| crystal | symmetry | case | method | volume [Å³/atom] |
|---|---|---|---|---|
| ordered Sn0.5Ge0.5Te | C2/m | - | PET-MAD-S 1.6 (machine-learned potential) | 29.8 |
| Pb3HfTi2O9 | Cmmm | at 8 GPa | PBEsol | 12.2 |